Calculated properties

According to r²SCAN+rVV10//rev-vdW-DF2, the reaction MoHCp2* → MoH(Cp)* + (Cp)* on Mo(111) (remark: the same calculation in rev-vdW-DF2 missed its lab check; the barrier may be too low, as DFT didn't follow the whole path; the barrier may be far too high, as the path may not begin at the reactant's lowest pose) has an Ea from the adsorbed reactant of 0.71 eV.

According to RPBE//rev-vdW-DF2, the reaction SiH3SiH* → SiH3* + SiH* on Si/Ti-terminated C54-TiSi2(131) (axes a < b < c) (remark: an adsorbate has partly split) has an Ea from the adsorbed reactant of 0.12 eV.

According to rev-vdW-DF2, the decomposition of *CNH₂ to *NH₂ and *C on C-modified Rh(111) (C adatom coverage 4.0 nm⁻²) (surface cell area 1.01 nm²) (remark: this method missed its lab check on clean surfaces' barriers; the layer rearranges into a higher form than its reference, and a lower one may exist) has an Ea from the adsorbed reactant of 2.00 eV, a reverse activation barrier from the separately adsorbed products of 1.07 eV and a change in transition-state energy from the clean surface, with both energies relative to the gas of 0.42 eV.

At the optB88-vdW//rev-vdW-DF2 level, the dissociation of adsorbed C₂H₄ to adsorbed CH₂CH and H on Sc/Si-terminated ScSi(010) (unit cell with c < a < b) (remark: the same calculation in rev-vdW-DF2 missed its lab check) shows an Ea from the adsorbed reactant of 0.90 eV and an Ea,app (from the gas-phase reactant) of -0.07 eV.